First-principles data

crystal  system  theory  remark  result
film of tetragonal Sr2Nb5O9(001) on cubic Xe(100)  -  r²SCAN+rVV10  -  shortest distance across 3.14 Å; interface dipole 0.97 eV
tetragonal Ta2Ni(211)/tetragonal BaTiO3(210) interface  -  r²SCAN+rVV10 with HSE06 band edges  this method failed a lab check: a barrier's change between two metals on one substrate  electron barrier 0.13 eV; hole barrier 3.16 eV
film of NaCl-type TbTe(100) on cubic HfO2(111)  -  r²SCAN+rVV10  this method failed a lab check: work of separation  work of separation 0.48 J/m²
film of tetragonal Ba4Sb2O(101) on cubic BaTe(100)  -  r²SCAN+rVV10  -  work of separation 0.54 J/m²; shortest distance across 3.38 Å; interface dipole -0.74 eV
P6/mmm SrAg5(0001) on P63/mmc Na3As(0001)  -  r²SCAN+rVV10  -  shortest distance across 2.67 Å; interface dipole 1.89 eV
Sb in place of Si at the interface of Sc3Si5(11-20) on Si(001)  1.12×10¹⁴ per cm²  HSE06  an idealized interface; the same calculation in r2SCAN failed its lab check  electron barrier 0.11 eV; hole barrier 1.04 eV
TiSi(101)/Si(001) contact with Se dopant atoms on interfacial Si sites  1.69·10¹⁴ at./cm²  HSE06  a nearly equal site gives another shift; an idealized interface; the same calculation in r2SCAN failed its lab check  energy relative to the main interface site (in place of Si, in the interior of Si) 1.59 eV; energy relative to the main interface site (in place of Si, in the third atomic layer of Si) 0.75 eV; energy relative to the main interface site (in place of Si, in the second atomic layer of Si) 0.13 eV; energy relative to the main interface site (in place of Si, in the first atomic layer of TiSi) 0.00 eV; energy relative to the main interface site (in place of Si, in the interior of TiSi) 0.70 eV
Au(111) on Si-ended Ti3SiC2(0001) (312 MAX structure)  -  r²SCAN+rVV10  -  work of separation 2.76 J/m²; work of adhesion (at most twice the metal's surface energy) 2.45 J/m²; contact angle 0 degrees; spacing 2.00 Å